DFT results

When Sc3Zn7Ga2 (R-3m) is calculated with r2SCAN, the E_f is -0.3 eV atom⁻¹.

When Cs2ThBrCl5 (I4mm, #107) is calculated with r2SCAN+rVV10, the density-of-states mass of conduction electrons is 20 mₑ, the conduction-band effective DOS at 300 K is 2.2e+21 per cm³, the spacing of the two lowest CBs is 0.21 eV, the hole effective mass m_p* is 2.3 mₑ, the valence-band density-of-states effective mass is 4.5 mₑ and the valence-band effective DOS at 300 K is 2.4e+20 per cm³.

We ran r2SCAN on strontium zinc gallium germanide (Sr2ZnGa3Ge4) (P-4m2, #115) and found that its absorption cross section per unit volume of a small sphere in water from 400 to 700 nm is 11 μm²/μm³ and its absorption cross section per unit volume of a small sphere in water from 700 to 1350 nm is 4.2 μm²/μm³.

We ran r2SCAN on zinc gold fluoride (ZnAuF5) (P-1, #2) and found that its bulk elastic modulus is 39 GPa.